{"formula": "Ba2Al2Se5", "sg": "Pbca", "xc": "HSE06", "theoretical energy gap [eV]": 3.42}
{"formula": "TlAgCdTe2", "sg": "Pnma", "xc": "r²SCAN+rVV10", "bulk modulus B [GPa]": 35}
{"formula": "TiB2O5", "sg": "Pbcn", "xc": "r2SCAN", "bulk modulus B [GPa]": 129}
{"formula": "Sc2CuAgSn2", "sg": "P-4m2", "xc": "r2SCAN", "E_f [eV/atom]": -0.53}
{"formula": "LiSbSe2", "sg": "Fd-3m", "xc": "r²SCAN+rVV10", "ρ [g/cc]": 5.20, "formation energy with respect to competing phases [meV per atom]": 10, "cohesive energy of the solid [eV/atom]": 3.15}
{"formula": "LiCuSi2B12", "sg": "P-1", "xc": "r2SCAN", "E_f [eV/atom]": -0.10}
{"formula": "TlAg7CuMg16Ga7S32", "sg": "P-42m", "xc": "r²SCANh", "magnetic moment [μ_B/atom]": 0.00}
{"formula": "Sr3Zn2As2Se2", "sg": "R-3m", "case": "(10-17) face", "xc": "r²SCAN+rVV10", "γ_surf [J m-2]": 0.52}
{"formula": "SrBiSbO6", "sg": "P312", "xc": "r2SCAN", "magnetic moment [μ_B/atom]": 0.00}
{"formula": "CaMg26O27", "sg": "Fm-3m", "case": "(1 0 0) face, alt. termination", "xc": "r²SCAN+rVV10", "γ_surf [J m-2]": 1.28}
{"formula": "TaW2Co2NiB3", "sg": "Pnma", "case": "(0 1 2) face, treated as non-magnetic", "xc": "r2SCAN", "γ_surf [J m-2]": 3.75}
{"formula": "Cd2Be3Se4S", "sg": "P21", "xc": "r²SCAN+rVV10", "cell volume per atom [Å3/atom]": 20.2}